DFT results

## C6FI2N3O6 (C2), -2% uniaxial strain along [001]
N12 results
calculated smallest direct gap: 2.027 eV